First-principles data

Formula	Symmetry	Case	Method	Remark	Result
PdPt3Te5Se3	R3	-	SCAN	doubtful: it includes the strain energy of another functional's geometry	mixing energy relative to PdPt₃Se₈ and PdPt₃Te₈ in the R3̄ structure -0.833 meV per atom
AlCCrZr	#187	V(Al)[0] center (18-fold site), calculated in a cell of 32 atoms	v2-sregTM	-	near-Fermi-level density of states (DOS, window half-width ≈ 0.4 eV) 0.538 states/eV per atom; spin polarization near the Fermi level 15.04 %; total magnetization of the cell 14.56 μB; maximum spin magnetic moment on a single atom 2.135 μB